Simulation summary

La4AgAl [P21/m]; r2SCAN meta-GGA; colour CIELAB (L*): 84; colour CIELAB (a*): -1; colour CIELAB (b*): 6; colour CIELAB (C*): 6
MgTa2Rh3 [P4/mmm, no. 123]; r2SCAN meta-GGA; colour CIELAB (L*): 79; colour CIELAB (a*): 1; colour CIELAB (b*): 3; colour CIELAB (C*): 3
MoCr4Ir [F-43m, no. 216]; r2SCAN meta-GGA; colour CIELAB (L*): 86; colour CIELAB (a*): -1; colour CIELAB (b*): 6; colour CIELAB (C*): 6
Cu5ZnGa2 [I4/mmm]; r2SCAN meta-GGA; colour CIELAB (L*): 88; colour CIELAB (a*): -4; colour CIELAB (b*): 9; colour CIELAB (C*): 10
La8Sb4AsTe3 [R-3m]; r2SCAN+rVV10; colour CIELAB (L*): 64; colour CIELAB (a*): -2; colour CIELAB (b*): 0.00; colour CIELAB (C*): 2
FeRh5Zn4 [P4/mmm, no. 123]; r2SCAN meta-GGA; colour CIELAB (L*): 78; colour CIELAB (a*): 0.00; colour CIELAB (b*): -2; colour CIELAB (C*): 2
Ag2Te [Pmmn, no. 59]; r2SCAN meta-GGA; colour CIELAB (L*): 68; colour CIELAB (a*): 1; colour CIELAB (b*): 0.00; colour CIELAB (C*): 1
Ca2Rh2As [Fdd2, no. 43]; r2SCAN meta-GGA; colour CIELAB (L*): 72; colour CIELAB (a*): 2; colour CIELAB (b*): -1; colour CIELAB (C*): 2
BaMg2Ga2 [I4/mmm, no. 139]; r2SCAN meta-GGA; colour CIELAB (L*): 79; colour CIELAB (a*): 0.00; colour CIELAB (b*): 6; colour CIELAB (C*): 6
TiMn2Fe [F-43m]; r2SCAN meta-GGA; colour CIELAB (L*): 82; colour CIELAB (a*): 0.00; colour CIELAB (b*): 1; colour CIELAB (C*): 1
Mg2Cu6P5 [I4/mmm, no. 139]; r2SCAN meta-GGA; colour CIELAB (L*): 70; colour CIELAB (a*): 0.00; colour CIELAB (b*): -6; colour CIELAB (C*): 6
YPdP [P63/mmc]; r2SCAN meta-GGA; colour CIELAB (L*): 74; colour CIELAB (a*): -5; colour CIELAB (b*): 7; colour CIELAB (C*): 9
Pd3In2Se2 [R-3m, no. 166]; r2SCAN meta-GGA; colour CIELAB (L*): 72; colour CIELAB (a*): -4; colour CIELAB (b*): 6; colour CIELAB (C*): 7
V3CrIr4 [Cmmm, no. 65]; r2SCAN meta-GGA; colour CIELAB (L*): 82; colour CIELAB (a*): 0.00; colour CIELAB (b*): -1; colour CIELAB (C*): 1
HfMnPt2 [P4/mmm, no. 123]; r2SCAN meta-GGA; colour CIELAB (L*): 76; colour CIELAB (a*): -7; colour CIELAB (b*): 10; colour CIELAB (C*): 12
Zr4Ni3Ir [Pmm2, no. 25]; r2SCAN meta-GGA; colour CIELAB (L*): 79; colour CIELAB (a*): 1; colour CIELAB (b*): 4; colour CIELAB (C*): 4
Ca3Ir3Zn [Cmcm]; r2SCAN meta-GGA; colour CIELAB (L*): 76; colour CIELAB (a*): -2; colour CIELAB (b*): 4; colour CIELAB (C*): 4
B33 ZrNi; r2SCAN meta-GGA; colour CIELAB (L*): 78; colour CIELAB (a*): 0.00; colour CIELAB (b*): 3; colour CIELAB (C*): 3
ScAgAuAl [F-43m, no. 216]; r2SCAN meta-GGA; colour CIELAB (L*): 78; colour CIELAB (a*): 0.00; colour CIELAB (b*): 10; colour CIELAB (C*): 10
Ca2Pd3PtAl4 [P-4m2, no. 115]; r2SCAN meta-GGA; colour CIELAB (L*): 87; colour CIELAB (a*): -2; colour CIELAB (b*): 8; colour CIELAB (C*): 9
Sr2Au3In4Ga [P-4m2, no. 115]; r2SCAN meta-GGA; colour CIELAB (L*): 85; colour CIELAB (a*): 0.00; colour CIELAB (b*): 14; colour CIELAB (C*): 14
Ca2Ni4As3P [P-4m2, no. 115]; r2SCAN meta-GGA; colour CIELAB (L*): 73; colour CIELAB (a*): 4; colour CIELAB (b*): 16; colour CIELAB (C*): 16
Sr3Ca2Pt2 [C2/m, no. 12]; r2SCAN meta-GGA; colour CIELAB (L*): 82; colour CIELAB (a*): -4; colour CIELAB (b*): 21; colour CIELAB (C*): 22
SrYPt2Ga2 [P-3m1, no. 164]; r2SCAN meta-GGA; colour CIELAB (L*): 80; colour CIELAB (a*): 1; colour CIELAB (b*): 16; colour CIELAB (C*): 16